According to HSE06, a Ga dangling bond (backed by two As and one O) with added SH near the interface of Al2O3 on cation-terminated In0.5Ga0.5As(001) (in the In₀.₅Ga₀.₅As layer, 0.3 Å from its lower cation-terminated (001) boundary with Al₂O₃ (interface 2)) (remark: one site in one model; the site was built around H, so may be tight; a lower structure may be missing; the passivant also bonds to other atoms; not checked against measurements) has a binding energy (positive if bound) relative to a free SH radical (charge 0 before and after) of 2.89 eV, a binding energy (positive if bound) relative to a free SH radical (Fermi level at the VBM of In0.5Ga0.5As) of 1.71 eV, a binding energy (positive if bound) relative to a free SH radical (Fermi level at mid-gap of In0.5Ga0.5As) of 1.97 eV and a binding energy (positive if bound) relative to a free SH radical (Fermi level at the CBM of In0.5Ga0.5As) of 2.23 eV.